Simulation summary

LaNiZn3 (Cmcm) / DFT (r2SCAN) / number of electrons in occupied 3d states per Zn atom 10 / centre of gravity of the occupied Zn 3d states with respect to the Fermi energy -7.42 eV
VAs (P-6m2) / DFT (r2SCAN) / abs(CQ) for As 26.0 MHz / highest zero-field quadrupole resonance frequency of the As nuclei 13.0 MHz
HgMnAl4Se8 (P-4) / r2SCAN+rVV10 / calculated E_gap 2.02 eV
Zn2V4O9 (P-1) / r2SCAN+U / cell volume per atom 10.1 Å³/atom
BaIrO3 (P63/mmc) / DFT (r2SCAN) / mean atoms-in-molecules (AIM) charge on Ba 1.65 e / mean atoms-in-molecules (AIM) charge on Ir 1.56 e / mean atoms-in-molecules (AIM) charge on O -1.07 e
Ba3SrSn12 (Pmm2) / DFT (r2SCAN) / number of electrons in occupied 5p states per Ba atom 6.0 / centre of gravity of the occupied Ba 5p states with respect to the Fermi energy -14.11 eV / number of electrons in occupied 5s states per Sn atom 1.7 / centre of gravity of the occupied Sn 5s states with respect to the Fermi energy -6.83 eV / number of electrons in occupied 5p states per Sn atom 2.8 / centre of gravity of the occupied Sn 5p states with respect to the Fermi energy -2.70 eV
Dy3FeO6 (Cmc21) / r2SCAN+U (remark: 4f levels left out) / energy above the hull (EAH) 15 meV atom⁻¹ / density 8.01 g/cm³ / net non-4f magnetic moment 5 μB per formula unit
YMgGaGe2 (P3m1) / DFT (r2SCAN) / cell volume per atom 21.7 Å³/atom
FeAl2Se3S (P1) / r2SCAN shifted to the HSE06 gap / direct-transition absorption onset at α = 1 × 10⁴ cm⁻¹ 3.10 eV / calculated absorption onset energy minus bandgap 0.19 eV / direct-transition absorption onset at α = 10 × 10⁴ cm⁻¹ 4.58 eV / α_dir(589 nm) 0.00 per μm / ideal solar cell efficiency for a 0.5 μm thick absorber with direct absorption only 2.5 %
Rh2Ir3Cu (C2/c) / DFT (r2SCAN) / cell volume per atom 13.7 Å³/atom
Ca2MgZn3In4 (P-4m2) / DFT (r2SCAN) / E_f -0.33 eV atom⁻¹
Ag9Zn2Ga (P4/mmm) / DFT (r2SCAN) / first-neighbor distance r(Ag–Ag) 2.85 Å / minimum Ag–Zn interatomic distance 2.85 Å / minimum Ag–Ga interatomic distance 2.86 Å
Sr3RhCu3 (C2/m) / DFT (r2SCAN) / mean atoms-in-molecules (AIM) charge on Sr 1.25 e / mean atoms-in-molecules (AIM) charge on Rh -1.22 e / mean atoms-in-molecules (AIM) charge on Cu -0.85 e
NiMnPdS4 (Imma) / DFT (r2SCAN) / Drude plasma energy ħΩ_p 2.65 eV / root mean square (RMS) electron velocity on the Fermi surface 3.41 ×10⁵ m/s / interconnect figure of merit ρλ 25.8 ×10⁻¹⁶ Ω m² / min. plasma freq. 2.38 eV / highest plasma frequency ωp in any direction 3.02 eV / figure of merit ρλ along the optimal transport axis 20.6 ×10⁻¹⁶ Ω m²
PrNiO3 (R-3c) / r2SCAN+U / mean atoms-in-molecules (AIM) charge on Pr 2.22 e / mean atoms-in-molecules (AIM) charge on Ni 1.44 e / mean atoms-in-molecules (AIM) charge on O -1.22 e
CaAg4Al8 (I4/mmm) / DFT (r2SCAN) / optical absorption per unit volume of a small spherical particle in water between 400 and 700 nm 8.2 μm²/μm³ / optical absorption per unit volume of a small spherical particle in water between 700 and 1350 nm 3.2 μm²/μm³
Sr3Ca7Ga4 (C2/m) / DFT (r2SCAN) / net magnetic moment μ 0.00 μB per atom
MgCu2Al (P63/mmc) / DFT (r2SCAN) / Drude plasma energy ħΩ_p 7.19 eV / root mean square (RMS) electron velocity on the Fermi surface 10.9 ×10⁵ m/s / interconnect figure of merit ρλ 10.6 ×10⁻¹⁶ Ω m² / min. plasma freq. 5.91 eV / highest plasma frequency ωp in any direction 7.75 eV / figure of merit ρλ along the optimal transport axis 9.25 ×10⁻¹⁶ Ω m²
K2Zn(NH2)4 (P-1) / DFT (r2SCAN) / calculated lowest direct bandgap 2.54 eV
CsI2Br (Pnma) / r2SCAN+rVV10 / electron band mass 2.30 m_0
TaNbNi4Ir2 (Amm2) / DFT (r2SCAN) / reflectance at 450 nm 59 % / reflectance at 550 nm 60 % / reflectance at 633 nm 58 % / reflectance at 650 nm 58 %
ScTaRu (I4/mmm) / DFT (r2SCAN) / mean atoms-in-molecules (AIM) charge on Sc 1.13 e / mean atoms-in-molecules (AIM) charge on Ta 0.65 e / mean atoms-in-molecules (AIM) charge on Ru -1.78 e
Mn4Co7As6 (Im-3m) / DFT (r2SCAN) / E_f -0.24 eV atom⁻¹
NdPdGa (Pnma) / DFT (r2SCAN) / width of the hyperbolic region 0.00 eV / interband ε2 averaged over 800–2500 nm 49